Calculated properties

Compound  System  Theory  Remark  Transition level above valence band of 4H-SiC (+1/0) [eV]
near-interface V_Si at SiO₂/4H-SiC(112̄0)  0.7 Å from interface 1 inside the 4H-SiC, coordinated by 3 C and 1 O  TASK  one site in one model; a metastable level in HSE06; the defect moves or rebonds away from this site; includes a wider rearrangement of the stack; the same calculation in HSE06 missed its lab check  2.89